Computed values

Formula  Space group  Case  Method  Remark  Local p-channel spin population (PAW-sphere projection) [electrons]
α-aluminum(III) oxide  -  Ca-for-Al substitution paired with a C-for-O substitution (Ca_Al–C_O), charge 0, spin 1/2, about C1 symmetry, nucleus: O with 3 Al at 1.82 to 2.07 Å, 2.38 Å from the atom with the most spin  hybrid DFT (HSE06)  this charge is never the stable one  0.095
ferroelectric orthorhombic hafnium(IV) oxide  -  O interstitial paired with a Zr-for-Hf substitution (Oᵢ–Zr_Hf), charge +1, spin 1/2, about C1 symmetry, nucleus: O with 3 Hf at 2.06 to 2.15 Å, 2.54 Å from the atom with the most spin  hybrid DFT (HSE06)  this charge is never the stable one; the electron may be partly the host's own  0.032
monoclinic zirconium(IV) oxide  P2₁/c  Ta-for-Zr substitution paired with a Ca-for-Zr substitution (Ta_Zr–Ca_Zr), charge 0, spin 1/2, about C1 symmetry, nucleus: O with 2 Zr at 2.01 Å and 1 Ca at 2.31 Å, 2.89 Å from the atom with the most spin  hybrid DFT (HSE06)  this charge is never the stable one  0.019
wurtzite AlN  P63mc  S on N's site next to a vacancy of Al, charge 0, spin 1, about Cs symmetry, nucleus: N with 4 Al at 1.89 to 1.90 Å, 2.9 Å from the atom with the most spin, mean of 2 alike, the higher in isotropic coupling's size of 2 such  hybrid DFT (HSE06)  -  0.028
β-Ga2O3  C2/m  Fe on Ga's site next to Li on Ga's site, charge -1, spin 2, on the Ga site with 4 O at a mean 1.84 Å and the Ga site with 6 O at a mean 2.00 Å, about C1 symmetry, nucleus: O with 2 Ga at 1.84 to 1.85 Å and 1 Fe at 1.93 Å, 1.93 Å from the atom with the most spin  hybrid DFT (HSE06)  -  0.054
ordered Hf₀.₅Zr₀.₅O₂  Pc  Ta-for-Hf substitution paired with an Al-for-Zr substitution (Ta_Hf–Al_Zr), polar orthorhombic phase, Hf and Zr in alternate (001) planes, charge +1, spin 1/2, about C1 symmetry, nucleus: O with 1 Al at 1.98 Å, 1 Zr at 2.04 Å and 1 Hf at 2.15 Å, 2.43 Å from the atom with the most spin  hybrid DFT (HSE06)  a lower, rearranged state exists  0.105
MgO  Fm-3m  N on O's site next to interstitial H, charge +1, spin 1/2, about Cs symmetry, nucleus: O with 6 Mg at 2.07 to 2.16 Å, 2.93 Å from the atom with the most spin, mean of 2 alike  hybrid DFT (HSE06)  -  0.055
wurtzite GaN  P63mc  Ca on Ga's site next to Mg on Ga's site, charge -1, spin 1/2, about Cs symmetry, nucleus: N with 2 Ga at 1.93 Å, 1 Mg at 2.09 Å and 1 Ca at 2.23 Å, with the most spin  hybrid DFT (HSE06)  -  0.522
argutite (germanium(IV) oxide)  -  Si-for-Ge substitution paired with a Ga-for-Ge substitution (Si_Ge–Ga_Ge), charge 0, spin 1/2, about Cs symmetry, nucleus: O with 1 Si at 1.83 Å and 2 Ge at 1.92 Å, 2.51 Å from the atom with the most spin, mean of 2 alike  hybrid DFT (HSE06)  -  0.052
zinc-blende boron nitride  -  O-for-N substitution paired with a C-for-B substitution (O_N–C_B), charge +1, spin 1/2, about C3v symmetry, nucleus: N with 1 C at 1.44 Å and 3 B at 1.58 to 1.60 Å, 1.44 Å from the atom with the most spin, mean of 3 alike  hybrid DFT (HSE06)  -  -0.001